Mg2Pd5Sb2 [P4/mmm], 121Sb Mössbauer spectrum / r²SCAN / isomer shift against InSb (Sb): 1.07 mm/s / quadrupole coupling (Sb): -6.04 mm/s / field gradient Vzz (Sb): 13.8 ×10²¹ V/m² / field gradient's asymmetry (Sb): 0.00
YAgIn [No. 187] / r²SCAN / shear modulus: 37.1 GPa / Young's modulus: 94.9 GPa / Poisson ratio: 0.28 / density: 7.32 g/cm³ / hydrostatic bulk modulus: 68.8 GPa / universal anisotropy index: 0.27